DFT results

PBEsol predicts that AlGa₃As₂Sb₂ (Amm2) has a G_Hill of 33.67 GPa, a Hill-averaged Young's modulus of 84.86 GPa, a ν_VRH of 0.260 and an empirically predicted hardness H_V of 5.084 GPa.
r2SCAN predicts that a nanosheet of TaS₂ has a WF of 5.2 eV.
LDA gives the AlAg₄La₅(110) surface (P4/mmm) (10.6 Å slab) (remark: doubtful: it includes the strain energy of another functional's geometry) a specific surface energy of 0.9 J/m2.
r2SCAN predicts that a substitutional zirconium impurity at the tantalum site in RuTa₃ (Pm-3n) (on 1 of 24 sublattice sites) has a substitutional energy of 0.5 eV.
PET-OMat-S (machine-learned potential) gives IrCo₅V₂Ti₄ (Cm) an incompressibility of 174 GPa.
r2SCAN gives the Ni₃PdPtFe₅(110) surface (P4mm) (5.5 Å slab) a mean density of states in a window of roughly ±0.2 eV centred on E_F of 0.843 states/eV per atom and a largest local spin magnetic moment μ_spin of 3.343 μ_B.
PBEsol+D3 predicts that the ordered Cd₀.₆Hg₀.₄Te(100) surface (Imm2) (9.2 Å slab) (remark: doubtful: it includes the strain energy of another functional's geometry) has a specific surface energy of 0.4 J/m2.
HSE06 predicts that NpTe (Pm-3m) has a net magnetization of 2.5 Bohr magnetons per atom.
HSE06 predicts that Pt₄Ru₄Mo₄WTa₃ (Immm) has an atomic volume of 15 Å3/atom.
PBEsol gives PdNiCs₂C₄N₄Br₂ (I4/mmm) a directionally averaged hole effective mass (harmonic mean) of 0.860 m₀, a G_Hill of 12.75 GPa, a Hill-averaged Young's modulus of 34.22 GPa, a C11 of 104.6 GPa, a C12 of 81.67 GPa and a C13 of 6.83 GPa.
HSE06 gives a neutral tantalum-on-palladium antisite defect (site 4 of 4) in Pd₉TaY₂ (P4/mmm) (vs. pure elements, 24 atoms/cell) (remark: doubtful: it includes the strain energy of another functional's geometry) an E_form of 2.7 eV.
PET-OMat-S (machine-learned potential) gives Ni₃PdRu₂GeSi₂ (Amm2) a transverse acoustic velocity v_T in polycrystalline form of 2.913 km s⁻¹ and a Debye temperature Θ_D from the average sound velocity of 417.4 K.
r2SCAN gives the CuCsBr₃(100) surface (I4/mmm) (7.3 Å slab) an E_vac − E_CBM of 5.7 eV.
LDA predicts that AgSbSe₃ (C2/m) has a mean density of states in a window of roughly ±0.2 eV centred on E_F of 0.532 states/eV per atom.
r2SCAN+rVV10 predicts that a neutral nickel vacancy (site 1 of 2) in Ni₂Y₂Te (P-6m2) (vs. pure elements, 35 atoms/cell) (remark: doubtful: it includes the strain energy of another functional's geometry) has an E_form of 1.1 eV.
N12-SX gives a neutral silver vacancy in Ag₂PtY (I4/mmm) (36-atom supercell) a mean density of states in a window of roughly ±0.4 eV centred on E_F of 0.249 states/eV per atom.